crystal; space group; theory; bulk modulus K [GPa]
Hf2SnS3Te3; P3m1; rVV10; 32
Ge3Si2C; I-4m2; PET-MAD-S 1.6 (machine-learned potential); 100
Pd-Ni-Tl compound PdNi2Tl; P4/mmm; PBEsol; 165
potassium calcium tin sulfide K2CaSnS4; P2/m; BEEF-vdW; 37
SrTa2Si2C; P4/mmm; HSE06; 147
vanadium molybdenum phosphide VMoP2; P-3m1; PBEsol; 214
Ge3SiO8; Cmmm; PET-OMAD-S (machine-learned potential); 237
Sc-Ir-Zn compound Sc3Ir2Zn; P4/mmm; PBEsol; 132